DFT results

- orthorhombic BaBe2Se3 (Cmcm), compare: mixture: BEEF-vdW against the same mixture reaction energy for formation from competing phases with the BEEF-vdW functional 42 meV/atom
- hexagonal Zr5Ga4 (P6_3/mcm), compare: mixture: BEEF-vdW against the same mixture reaction energy for formation from competing phases with the BEEF-vdW functional 19 meV/atom
- monoclinic Tc2Al2GeSi (Pc), compare: mixture: BEEF-vdW against the same mixture reaction energy for formation from competing phases with the BEEF-vdW functional 27 meV/atom
- Pr3Pd6Ga2 (Im-3m), compare: mixture: BEEF-vdW against the same mixture reaction energy for formation from competing phases with the BEEF-vdW functional 34 meV/atom